DFT results

When an InOF(011)/BaSiF6(10-10) junction is calculated with r2SCAN+rVV10, the work of separation is 0.650 J/m², the shortest distance across is 2.19 Å and the interface dipole is -0.222 eV.
When the CdI2/BiTeI vdW heterojunction is calculated with HSE06 with r2SCAN's spin-orbit shift, the calculated lower sheet's gap is 1.17 eV and the calculated upper sheet's gap is 3.12 eV.
When a Zr3Te(100)/Cu(100) junction is calculated with r2SCAN+rVV10, the work of separation is 2.60 J/m², the shortest distance across is 2.50 Å and the contact potential is -1.36 eV.
When a triclinic HfZrO4(001) [baddeleyite (001)]/cubic ZnS(100) junction is calculated with r2SCAN+rVV10, the work of separation is 1.51 J/m², the shortest distance across is 1.99 Å and the interface dipole is -0.269 eV.